According to optB88-vdW//rev-vdW-DF2, CH3CH(CH3)NCCH2 on the Ni/Si-terminated NiSi(010) surface (b < a < c setting) (remark: the same calculation in rev-vdW-DF2 missed its lab check on binding energies) has a ΔG of adsorption at 200 °C and a pressure of 10 Pa, harmonic adsorbate model of -1.39 eV, a ΔG of adsorption at 300 °C and a pressure of 10 Pa, harmonic adsorbate model of -1.08 eV and a ΔG of adsorption at 400 °C and a pressure of 10 Pa, harmonic adsorbate model of -0.78 eV.

At the r2SCAN molecular dynamics level, the recoil ejection of Si(CH3)3 from the surface of α-cristobalite SiO2(101) with 2.4 OSiMe3 and 2.4 OH per nm² (kick along the outward normal to the group Si(CH3)3 as a whole, which has 1 Si-O bond to the surface and whose Si lies 2.25 Å below the highest atom, 1.63 nm² cell at 0 K) (remark: not checked against measurements; the threshold for a recoil of one of its atoms alone could be quite different) shows a threshold recoil energy E_th of 8.72 eV and a threshold recoil energy as a multiple of the removal energy without relaxation of 1.46.